Compound, Space group, Method, Remark, Result
BaSrTi₂O₆(110) (I4mm) [perovskite (100)]/Bi₂O₃(101̄) (P2₁/c) interface, -, r²SCAN+rVV10, -, work of separation 1.03 J/m²; shortest distance across 1.86 Å; interface dipole 1.03 eV
LaOCl(001) (P4/nmm) on Cu₂O(110) (Pn3̄m), -, r²SCAN+rVV10 with HSE06 band edges, -, valence offset (film less substrate) -3.89 eV; conduction offset (film less substrate) -0.244 eV
LaRh(010) (Cmcm)/Cu₃NbS₄(110) (P4̄3m) interface, -, r²SCAN+rVV10, -, shortest distance across 2.25 Å; interface dipole -2.65 eV
AlF₃(101̄4) (R3̄c) on BaTiO₃(010) (Amm2), -, r²SCAN+rVV10 with HSE06 band edges, -, valence offset (film less substrate) -4.07 eV; conduction offset (film less substrate) 3.16 eV
Li(110) (Im3̄m)/Zr₅Ge₃(101̄0) (P6₃/mcm) interface, -, r²SCAN+rVV10, -, work of separation 1.83 J/m²; shortest distance across 2.54 Å; contact potential -1.07 eV
Ta₂AlC(0001) (P6₃/mmc)/MgSiAs₂(110) (I4̄2d) stack, -, r²SCAN+rVV10 with HSE06 band edges, this method failed a lab check: a barrier's change between two metals on one substrate, electron barrier 0.402 eV; hole barrier 1.35 eV
CoO(100) (Fm3̄m)/FeSe₂(101) (Pnnm) interface, -, r²SCAN+rVV10, -, work of separation 0.985 J/m²; shortest distance across 2.48 Å; interface dipole -0.820 eV
Ca gate on ZrO₂, -, r²SCAN, a learned potential made the glass, work function of the parted electrode 2.89 eV
Fm-3m MgS(100) on Fd-3m MgSc2S4(110), -, r²SCAN+rVV10, -, work of separation 0.468 J/m²; shortest distance across 2.55 Å; interface dipole -0.313 eV
Ti₂PTe₂ (2L), -, r²SCAN+rVV10, -, normal stiffness 47.8 GPa/nm; shear stiffness 15.6 GPa/nm; gap between the layers' outermost nuclei 3.43 Å
TiTe₂(0001) (P3̄m1)/Xe(111) (Fm3̄m) interface, -, r²SCAN+rVV10, -, shortest distance across 4.15 Å; interface dipole 0.120 eV
BiAlO₃(112̄0) (R3c) on GaP(110) (F4̄3m), -, r²SCAN+rVV10 with HSE06 band edges, -, valence offset (film less substrate) -2.21 eV; conduction offset (film less substrate) -0.739 eV
BaIn6Sn, P4/mmm, r²SCAN, -, net moment 0.00 μB per atom
"Im-3m V(100) on I4/mmm Sr2TiO4(001), fit 2", -, r²SCAN+rVV10, this method failed a lab check: work of separation, work of separation 1.44 J/m²
Sb₂S₃(100) (Pnma) on LaAlO₃(101̄4) (R3̄c), -, r²SCAN+rVV10 with HSE06 band edges, -, valence offset (film less substrate) 1.85 eV; conduction offset (film less substrate) -1.61 eV
Co₂NbTm₂, No. 71, r²SCAN, -, density 9.83 g/cm³; energy above competing phases 59 meV/atom; states at Fermi level 0.62 per eV per atom